crystal & space group & system & method & E_surf [J/m^2] \\
\hline
sederholmite (nickel selenide) & - & (101̄0)-oriented surface, 12.5 Å film & MACE-MPA-0 (machine-learned potential) & 0.47 \\
SnPbSSe(112̄0) surface & No. 160 & 6.4 Å film & GGA-PBE & 0.35 \\